When the (100) Ga2AlNP2 surface [I-4m2, no. 119] (5.5 Å film) is calculated with HISS, the theoretical band gap Eg is 1.39 eV. We ran r2SCAN meta-GGA on a (001) film of V4Pd5 (about 7 Å thick, with Pt for the outermost Pd) (remark: doubtful: the cell isn't fully relaxed) and found that its E_vac − EF is 4.33 eV. We ran SCAN0 on neutral V_Ga (site 2 of 7) in Ga7As6Sb [Cm, no. 8] (42-atom cell) and found that its net spin magnetic moment per cell is 1 μ_B and its maximum atom-resolved spin moment is 0.103 μ_B. When a neutral Zn vacancy (4-fold site) in Ba2Au4Zn3Ga [P-4m2] (30-atom cell) is calculated with r2SCAN meta-GGA, the avg. 1NN radial relaxation around the defect (+ outward, − inward) is 0.068 Å and the displacement d_max of the most displaced host atom is 0.108 Å. When Mn substituting for Cr in Zr2Cr3Si [P63/mmc] (1 in 18) is calculated with DFT (PBEsol), the substitution energy is -0.46 eV. We ran BLYP on neutral V_Ga (next to 1 N) in Ga5N2PAs2 [Cm, no. 8] (30-atom cell) and found that its theoretical highest occupied to lowest unoccupied eigenvalue gap is 0.000 eV. When Fe substituting for Ir (site 2 of 2) in RuIr3 [I4/mmm] (1 in 24) is calculated with r2SCAN+rVV10 (remark: doubtful), the substitution energy is 0.03 eV. When Ni_Ag in chalcopyrite AgAlTe2 (1 in 8) is calculated with r2SCAN meta-GGA, the unit-cell parameter a is 6.344 Å, the lattice constant c is 12.02 Å, the average nearest-neighbor distance at the 4-coordinate dopant site is 2.601 Å and the per-atom volume change ΔV/V0 is -1.630 %. When Sn2SSe3 [Cm] is calculated with DFT-LDA, the theoretical lowest direct band-gap energy E_dir is 0.794 eV. We ran r2SCAN meta-GGA on the (010) Fe9Ge surface [C2/m, no. 12] (4.0 Å film) and found that its net magnetization is 2.58 μ_B/atom. We ran r2SCAN meta-GGA on the (110) surface of Cs2TlRuF6 [Fm-3m] (9.8 Å film) and found that its maximum atom-resolved spin moment is 0.714 μ_B. When a (001) film of Sc3GeS2 (about 11 Å thick ({110} on the underlying cubic axes)) is calculated with DFT-LDA, the mean density of states in a window of roughly ±0.2 eV centred on EF is 0.413 states/eV per atom. We ran DFT (PBEsol) on Li2AgAsSe3S [Cm, no. 8] and found that its bulk modulus B0 is 34 GPa. We ran r2SCAN+SOC on Pb_Sb in Ca6NiSb2 [P-62m, no. 189] (1 in 12) (remark: doubtful: it includes the strain energy of another functional's geometry) and found that its substitution energy is 1.26 eV. When KLi2NiO2 [I4/mmm, no. 139] is calculated with DFT (PBEsol), the average volume per atom is 12.6 Å^3/atom. When a sheet of Cu2MoSe4 [I-42m, no. 121] (4 layers) is calculated with HSE06 hybrid DFT, the theoretical lowest direct band-gap energy E_dir is 1.969 eV. When a (100) film of TaAsO5 (about 10 Å thick (on the ordered crystal's own axes), with Se for the outermost O) is calculated with sX-LDA, the EA is 4.86 eV. When the (001) MnP-type RhGe surface (12.9 Å film) is calculated with optB88-vdW (remark: doubtful: it includes the strain energy of another functional's geometry), the surface energy σ is 1.68 J/m^2. When neutral V_C (site 2 of 3) in Nb2Ti3C5 [R-3m, no. 166] (40-atom cell, from the pure elements) is calculated with HSE06 hybrid DFT (remark: doubtful: it includes the strain energy of another functional's geometry), the E_form is 0.69 eV. When neutral V_K in K2LiSb [Cmcm, no. 63] (32-atom cell, from the pure elements) is calculated with PET-OMat-S (machine-learned potential), the E_form is 1.12 eV. We ran HISS on the (10-10) RhCo surface [P-3m1, no. 164] (11.3 Å film) (remark: doubtful: it includes the strain energy of another functional's geometry) and found that its surface energy σ is 2.00 J/m^2. When CdHgZn8Se6Te4 [C2, no. 5] is calculated with r2SCAN meta-GGA, the formation energy per atom is -0.65 eV atom⁻¹. We ran r2SCAN+D3(BJ) on Br_S (site 8 of 8) in HfZr2TiS8 [P1, no. 1] (1 in 16) and found that its substitution energy is 0.22 eV. When the (110) V2Ir3Al surface [P4/mmm, no. 123] (3.9 Å film) is calculated with HSEsol+SOC, the E_vac − EF is 4.96 eV. When Ge_C (site 2 of 2) in Ti4C3O [Cmmm, no. 65] (1 in 12) is calculated with HSE06 hybrid DFT, the mean density of states in a window of roughly ±0.4 eV centred on EF is 0.261 states/eV per atom. When the (11-20) Al2BPAs2 surface [P3m1, no. 156] (9.4 Å film) is calculated with DFT-LDA, the theoretical lowest direct band-gap energy E_dir is 0.714 eV. We ran r2SCAN meta-GGA on TiVN [P21/c] and found that its theoretical band gap Eg is 0.00 eV. We ran r2SCAN meta-GGA on Re substituting for W in WRh3 [P63/mmc] (25% Re) and found that its mean density of states in a window of roughly ±0.4 eV centred on EF is 0.751 states/eV per atom. When Ti_Sr in tetragonal SrHfO3 [I4/mcm, no. 140] (1 in 8) is calculated with vdW-DF-C09, the net spin magnetic moment per cell is 2 μ_B and the maximum atom-resolved spin moment is 1.750 μ_B. We ran rev-vdW-DF2 on Mg4AlGa3Te4Se6 [Cm, no. 8] and found that its formation energy per atom is -0.70 eV atom⁻¹. When the (010) surface of Cd2ZnS2Te [Cm] (6.2 Å film) is calculated with HSE06 hybrid DFT, the surface energy σ is 0.32 J/m^2. When the (110) MgScPtAu surface [F-43m, no. 216] (9.2 Å film) is calculated with DFT (PBEsol), the mean density of states in a window of roughly ±0.2 eV centred on EF is 0.646 states/eV per atom.